DFT results

Task: estimate the r2SCAN+rVV10//rev-vdW-DF2 result for CO2* dissociation to CO* + O* on O/Rh(111) with an initial coverage of 6.0 O atoms/nm² (1.01 nm² cell) (remark: not checked against measurements; the slab's lower magnetic state isn't used).
Answer: ΔE_r (each adsorbed species calculated separately) -0.23 eV

Q: What does HSE06 give for N on O's site in amorphous Ga-Zn oxide (Ga:Zn = 2:1) (at an O site originally bonded to Ga at 1.85 Å, Ga at 1.90 Å, Ga at 1.90 Å) (remark: a learned potential made the glass; not checked against measurements, and a related check on crystals missed; the RPA puts such levels lower in energy; one site in one model)?
A: The transition level ε(−1/+1) measured down from the CBM is 1.54 eV.

Q: What does G₀W₀@r2SCAN + r2SCAN relaxation energies give for the Cu interstitial (Cu_i) in ferroelectric lithium metaniobate (remark: a lower state may be missing; less sure for a partly filled d or f shell; the host's gap is unsure; the guest may have taken a host atom's site; a doubtful quasiparticle; not converged with the cell's size; not checked against measurements)?
A: The transition level ε(+1/+2) measured from the VBM is 3.71 eV.

Task: estimate the ωB97M(2)//PBE0-D3(BJ) result for the gas-phase reaction Mg(allyl)2 → Mg(allyl) + allyl (remark: not checked against measurements).
Answer: BDE at 298 K 210.1 kJ mol⁻¹

Task: estimate the RPBE at r2SCAN's lattice result for interstitial O in monoclinic HfO2 [P21/c] (charge -2, C1 symmetry).
Answer: average distance between the defect O atom and 2 neighboring Hf atoms 2.096 Å

Task: estimate the r2SCAN result for an O atom (bonded to 1 In, 1 Ga and 1 Zn; 2.93 Å from the defect) at an O vacancy holding one H (charge -1; as H on metal; the missing O was bonded to 2 In and 1 Ga; nearest metals In at 1.4 Å, In at 1.8 Å, Ga at 2.3 Å, Zn at 3.4 Å and Zn at 3.4 Å) in amorphous indium gallium zinc oxide with an atomic ratio of In:Ga:Zn = 1:3:2 (remark: such values missed their lab check; a learned potential made the glass; metals trap two of the electrons, and in HSE06 such forms are almost never as stable as charge +1).
Answer: C_Q (e²qQ/h) of ¹⁷O 6.38 MHz and asymmetry η_Q of the quadrupole coupling tensor 0.21

Task: estimate the RPBE//r2SCAN+rVV10 result for the etch reaction Cu(s) + 2 Hacac(g) → Cu(acac)2(g) + H2(g) of bulk Cu [Fm-3m] (remark: only r2SCAN+rVV10 has a lab check's verdict).
Answer: total reaction energy per atom removed 1.19 eV

Task: estimate the PBEsol result for interstitial Ga (Ga_i) diffusion in theta-aluminum(III) oxide (path: the lowest for long-range travel along one line, charge +1) (remark: a rival form or path lies close; not checked against measurements).
Answer: minimum eigenvalue of ΔP_ij = P_ij(saddle) − ⟨P_ij(ground state)⟩, averaged over orientations, P being the elastic dipole tensor (positive for expansion) -11.0 eV, middle eigenvalue of ΔP = P_saddle − ⟨P_ground state⟩, with ⟨ ⟩ the average over orientations (positive for lattice expansion) -0.4 eV and highest principal value of the activation elastic dipole tensor (saddle point minus orientation-averaged ground state, positive for expansion) 6.2 eV

Task: estimate the r2SCAN+rVV10//rev-vdW-DF2 result for the splitting of Al(CH3)Br2* into AlBr2* and CH3* on the Al3Ti(110) surface with aluminum as the outermost layer (remark: the same calculation in rev-vdW-DF2 missed its lab check; the top lies below the separated reactants or products).
Answer: activation energy from the adsorbed reactant 0.34 eV and apparent activation barrier, referenced to the gas-phase reactant -1.62 eV

Q: What does ωB97M-V/SMD//B3LYP-D4 with no outer waters give for aqueous [Mo(OH)3(H2O)3] (octahedral, quartet)?
A: The IAO net charge q(Mo) is 1.42 e, the IAO charge per coordinated H2O (avg.) is 0.15 e, the average IAO charge per hydroxide ligand is -0.62 e, the partial charge on the most positive H atom from intrinsic atomic orbital analysis is 0.435 e and the unpaired spin population on the Mo atom is 2.79.

Q: What does CCSD(T)//ωB97X-D3(BJ) give for the gas-phase dissociative electron attachment e⁻ + W(O)Me2 → WMe2 + O⁻ (remark: not checked against measurements; a ground state's spin is unsure)?
A: The thermochemical threshold at 0 K is 6.32 eV.

Task: estimate the RPBE on rescaled rev-vdW-DF2 geometries result for Hf in place of one Si atom 0.4 Å below the Si-terminated TaSi2(10-12) surface (remark: the same calculation in rev-vdW-DF2 missed its lab check on pure metals).
Answer: E_f(Hf_Si) with respect to solid Hf and Si 0.83 eV and ΔE_seg (this site minus the equivalent site at 4.2 Å depth) -0.76 eV